First-principles data

* La2YIr9 (R-3m, #166): r2SCAN EFG V_zz (La) -0.68 ×10²¹ V/m², La quadrupolar coupling constant C_Q (absolute value) 3.38 MHz, highest pure quadrupole resonance frequency of lanthanum 0.724 MHz
* ScRu2IrC (P4/mmm, #123): r2SCAN EFG V_zz (C) 0.09 ×10²¹ V/m²
* La5PtTe4 (I4/mmm, #139): r2SCAN+rVV10 EFG V_zz (Pt) 50.8 ×10²¹ V/m², quadrupole asymmetry parameter for platinum 0.00
* La3Mg3Pd2Pt (P-62m, #189): r2SCAN EFG V_zz (Pt) 4.85 ×10²¹ V/m², quadrupole asymmetry parameter for platinum 0.00
* AuIn (Pnma, #62): r2SCAN EFG V_zz (Au) -7.88 ×10²¹ V/m², quadrupole asymmetry parameter for gold 0.71, Au quadrupolar coupling constant C_Q (absolute value) 104 MHz, highest pure quadrupole resonance frequency of gold 56.3 MHz
* CaPtAu3 (Cmcm, #63): r2SCAN EFG V_zz (Pt) -20.7 ×10²¹ V/m², quadrupole asymmetry parameter for platinum 0.83
* CaHfZrIr2 (I-4m2): r2SCAN EFG V_zz (Ir) -26.2 ×10²¹ V/m², quadrupole asymmetry parameter for iridium 0.11, Ir quadrupolar coupling constant C_Q (absolute value) 516 MHz, highest pure quadrupole resonance frequency of iridium 259 MHz
* Cs3HgI3 (R-3, #148): r2SCAN+rVV10 EFG V_zz (Hg) 1.36 ×10²¹ V/m², quadrupole asymmetry parameter for mercury 0.00
* HgSn3SbAs (P21/m): r2SCAN+rVV10 EFG V_zz (Hg) -15.0 ×10²¹ V/m², quadrupole asymmetry parameter for mercury 0.60, Hg quadrupolar coupling constant C_Q (absolute value) 140 MHz, highest pure quadrupole resonance frequency of mercury 74.1 MHz
* Y2ZnGe2 (C2/m, #12): r2SCAN EFG V_zz (Zn) 2.12 ×10²¹ V/m², Zn quadrupolar coupling constant C_Q (absolute value) 6.26 MHz, highest pure quadrupole resonance frequency of zinc 1.75 MHz
* BaSrNiRh (R3m, #160): r2SCAN+rVV10 EFG V_zz (Ba) -5.35 ×10²¹ V/m², quadrupole asymmetry parameter for barium 0.00, Ba quadrupolar coupling constant C_Q (absolute value) 30.5 MHz, highest pure quadrupole resonance frequency of barium 15.3 MHz, EFG V_zz (Sr) 0.08 ×10²¹ V/m², quadrupole asymmetry parameter for strontium 0.00
* Li2HgGeSe4 (I-42m, #121): r2SCAN+rVV10 EFG V_zz (Hg) 10.1 ×10²¹ V/m², quadrupole asymmetry parameter for mercury 0.00
* HgMnO3 (P-1, #2): r2SCAN+U EFG V_zz (Hg) -17.4 ×10²¹ V/m², quadrupole asymmetry parameter for mercury 0.13, Hg quadrupolar coupling constant C_Q (absolute value) 163 MHz, highest pure quadrupole resonance frequency of mercury 81.6 MHz
* OsBr6Cl (C2/c): r2SCAN+rVV10 EFG V_zz (Os) 20.0 ×10²¹ V/m², quadrupole asymmetry parameter for osmium 0.12, Os quadrupolar coupling constant C_Q (absolute value) 415 MHz, highest pure quadrupole resonance frequency of osmium 208 MHz
* Ti6AuGa5 (Immm, #71): r2SCAN EFG V_zz (Au) -24.0 ×10²¹ V/m², quadrupole asymmetry parameter for gold 0.09, Au quadrupolar coupling constant C_Q (absolute value) 318 MHz, highest pure quadrupole resonance frequency of gold 159 MHz
* SrLa2Pt (R3m, #160): r2SCAN EFG V_zz (Sr) 0.94 ×10²¹ V/m², quadrupole asymmetry parameter for strontium 0.00, Sr quadrupolar coupling constant C_Q (absolute value) 6.97 MHz, highest pure quadrupole resonance frequency of strontium 1.16 MHz, EFG V_zz (Pt) -4.62 ×10²¹ V/m², quadrupole asymmetry parameter for platinum 0.00
* YPtZn11 (C2/m, #12): r2SCAN EFG V_zz (Pt) -3.49 ×10²¹ V/m², quadrupole asymmetry parameter for platinum 0.09
* Cs2IrH4F10 (P2_1/c, #14): r2SCAN EFG V_zz (Ir) -40.5 ×10²¹ V/m², quadrupole asymmetry parameter for iridium 0.27
* La2CoSi2 (C2/m): r2SCAN EFG V_zz (Co) -5.27 ×10²¹ V/m², quadrupole asymmetry parameter for cobalt 0.81, Co quadrupolar coupling constant C_Q (absolute value) 53.5 MHz, highest pure quadrupole resonance frequency of cobalt 10.7 MHz
* Ti2MnPt (P4/mmm): r2SCAN EFG V_zz (Pt) -19.9 ×10²¹ V/m², quadrupole asymmetry parameter for platinum 0.00
* IrPt2Cu (R-3m, #166): r2SCAN EFG V_zz (Ir) 4.99 ×10²¹ V/m², quadrupole asymmetry parameter for iridium 0.00, Ir quadrupolar coupling constant C_Q (absolute value) 98.4 MHz, highest pure quadrupole resonance frequency of iridium 49.2 MHz, EFG V_zz (Pt) -3.28 ×10²¹ V/m², quadrupole asymmetry parameter for platinum 0.00
* Y2RhIrGa4 (Amm2): r2SCAN EFG V_zz (Ir) 11.1 ×10²¹ V/m², quadrupole asymmetry parameter for iridium 1, Ir quadrupolar coupling constant C_Q (absolute value) 219 MHz, highest pure quadrupole resonance frequency of iridium 126 MHz
* Sc2ZrIr (Pnma, #62): r2SCAN EFG V_zz (Ir) 33.2 ×10²¹ V/m², quadrupole asymmetry parameter for iridium 0.51, Ir quadrupolar coupling constant C_Q (absolute value) 654 MHz, highest pure quadrupole resonance frequency of iridium 341 MHz
* Y2PtGe6 (Cmce, #64): r2SCAN EFG V_zz (Pt) -10.4 ×10²¹ V/m², quadrupole asymmetry parameter for platinum 0.16
* Na6HgTe4 (Imm2): r2SCAN+rVV10 EFG V_zz (Hg) 40.4 ×10²¹ V/m², quadrupole asymmetry parameter for mercury 0.45, Hg quadrupolar coupling constant C_Q (absolute value) 378 MHz, highest pure quadrupole resonance frequency of mercury 195 MHz
* Ca6Ag2AuN (P2_1/c, #14): r2SCAN EFG V_zz (Au) -2.43 ×10²¹ V/m², quadrupole asymmetry parameter for gold 0.83, Au quadrupolar coupling constant C_Q (absolute value) 32.1 MHz, highest pure quadrupole resonance frequency of gold 17.8 MHz
* Sc2HfPt3Ge3 (Amm2): r2SCAN EFG V_zz (Hf) 3.27 ×10²¹ V/m², quadrupole asymmetry parameter for hafnium 0.62
* Na3OsN3 (Cmcm, #63): r2SCAN EFG V_zz (Os) 64.2 ×10²¹ V/m², quadrupole asymmetry parameter for osmium 0.15, Os quadrupolar coupling constant C_Q (absolute value) 1335 MHz, highest pure quadrupole resonance frequency of osmium 670 MHz
* ScMg2Ir (Cmcm, #63): r2SCAN EFG V_zz (Ir) 14.8 ×10²¹ V/m², quadrupole asymmetry parameter for iridium 0.75, Ir quadrupolar coupling constant C_Q (absolute value) 292 MHz, highest pure quadrupole resonance frequency of iridium 159 MHz
* Co2NiPtAl4 (R-3m, #166): r2SCAN EFG V_zz (Pt) 2.35 ×10²¹ V/m²
* Sr2PtGa10 (I4/mmm, #139): r2SCAN EFG V_zz (Pt) 4.04 ×10²¹ V/m², quadrupole asymmetry parameter for platinum 0.00
* SrAu4Si (Cmcm, #63): r2SCAN EFG V_zz (Si) 0.41 ×10²¹ V/m², quadrupole asymmetry parameter for silicon 0.67